Simulation summary

[r²SCAN+rVV10] P63mc BeO(11-20) on Fm-3m Mg2Sn(110): work of interfacial separation = 0.354 J/m², shortest film–substrate distance = 2.32 Å, interfacial dipole = -1.09 eV
[r²SCAN+rVV10] cubic PtIn2(111)/trigonal CaI2(0001) interface: shortest film–substrate distance = 3.59 Å, interfacial dipole = 0.670 eV
[r²SCAN+rVV10] orthorhombic MgGeN2(010)/orthorhombic AlInN2(100) [wurtzite (11-20)] interface, fit 3: work of interfacial separation = 3.93 J/m², shortest film–substrate distance = 1.90 Å, interfacial dipole = -0.712 eV
[r2SCAN] V2SiO4 [Pmma]: magnetic moment per atom = 0.00 μB/atom